Computed values

Calculations on HgAsP (space group #160) with PET-OMAD-S (machine-learned potential) yield an average volume per atom of 23 Å3/atom.
Calculations on hafnium iron gold silicide (HfFeAuSi2) (space group #119) with r²SCAN-L yield an average volume per atom of 15 Å3/atom.
Calculations on copper niobium vanadium telluride (Cu6NbVTe8) (space group #115) with PBEsol yield an average volume per atom of 25 Å3/atom.
Calculations on barium cobalt chloride (BaCo2Cl6) (space group #162) with PBEsol yield an average volume per atom of 25 Å3/atom.